First-principles data

Crystal, Space group, System, Theory, Result
HfWO5, Pmn2_1, +0.5% biaxial strain in the (010) plane, DFT (PBEsol), maximum first-shell bond length around hafnium 2.134 Å; strain component in the direction normal to (010) -0.253 %
MgCdS2, R3m, -, PET-MAD-S 1.6 (machine-learned potential), heat of formation -1.25 eV/atom